Q: What does r2SCAN+SOC give for BaZnGa (11-20) [P6_3/mmc] (8.7 Å thick)?
A: The work function is 2.86 eV.

Task: estimate the DFT (PBEsol) result for a (100) thin film of Ca2Pd2Bi (~8 Å thick, indexed on the ordered crystal's axes, outermost Ca replaced by Ba).
Answer: work function 2.14 eV

Q: What does HSE12s give for PtCu2 (11-20) [P-3m1] (8.0 Å thick)?
A: The work function is 4.56 eV.

Q: What does hybrid DFT (HSE06) give for Hf3Zr2Ti2N7 (001) [C2/m] (13.9 Å thick)?
A: The work function is 2.22 eV.

Task: estimate the TM result for a Sb substitutional on Se (site 1 of 5) in a sheet of ordered Hf0.75Ti0.25S0.75Se1.25 (1 in every 15 substituted) (remark: doubtful).
Answer: work function 5.51 eV

Task: estimate the DFT (LDA) result for perovskite CaIrO3 (001) (5.3 Å thick).
Answer: work function 4.62 eV

Task: estimate the DFT (PBEsol) result for YIrBi (10-10) [P-62m] (13.1 Å thick).
Answer: work function 3.31 eV

Task: estimate the r2SCAN+SOC result for NbTi5C6 (010) [C2/m] (13.8 Å thick).
Answer: work function 3.79 eV

Q: What does vdW-DF-cx give for the (010) surface of Ag4Al3 [Cm] (7.4 Å film)?
A: The work function is 4.00 eV.

Q: What does DFT (PBEsol) give for Ca6ZnAl (100) [I4/mmm] (13.2 Å thick)?
A: The work function is 2.98 eV.

Task: estimate the DFT (PBEsol) result for Au5Cu4Ge (110) [P4/mmm] (8.8 Å thick).
Answer: work function 5.00 eV

Task: estimate the hybrid DFT (HSE06) result for V4ZnAlC2 (11-20) [P-6m2] (5.8 Å thick).
Answer: work function 3.58 eV

Q: What does DFT (r2SCAN) give for the (010) surface of YNiZn3 [P21/m] (8.0 Å film)?
A: The work function is 3.73 eV.

Q: What does DFT (PBEsol) give for Rh3NiGa2 (11-20) [P-3m1] (6.3 Å thick)?
A: The work function is 4.95 eV.

Q: What does BLYP give for FeCo2Ni (11-20) [R3m] (3.7 Å thick)?
A: The work function is 3.60 eV.

Q: What does hybrid DFT (HSE06) give for a (001) film of BaAuGa2 (about 14 Å thick (on the ordered crystal's own axes), with In for the outermost Ga)?
A: The work function is 3.75 eV.

Q: What does HISS give for a (10-10) thin film of Y3PdAl3Si2 (~12 Å thick, indexed on the ordered crystal's axes, outermost Y replaced by La)?
A: The work function is 2.22 eV.

Task: estimate the DFT (r2SCAN) result for the (110) surface of CrTaC2 [P4/mmm] (6.5 Å film) (remark: doubtful).
Answer: work function 4.08 eV

Q: What does hybrid DFT (HSE06) give for a (110) thin film of Rb2MnCu2Te4 (~8 Å thick, indexed on the ordered crystal's axes, outermost Te replaced by S)?
A: The work function is 4.57 eV.

Task: estimate the vdW-DF2 result for NdRh2B2C (100) [I4/mmm] (5.7 Å thick).
Answer: work function 4.48 eV

Q: What does r2SCAN+SOC give for the (100) surface of NbPt4Pd2 [C2/m] (8.7 Å film)?
A: The work function is 4.82 eV.

Task: estimate the DFT (PBEsol) result for Ag4TeO5 (100) [I4/m] (12.4 Å thick).
Answer: work function 6.32 eV

Q: What does HSE12s give for Ni2ZrGe2 (100) [I4/mmm] (5.7 Å thick)?
A: The work function is 4.43 eV.

Q: What does DFT (PBEsol) give for the (110) surface of MgAgBi [F-43m] (21.1 Å film)?
A: The work function is 4.07 eV.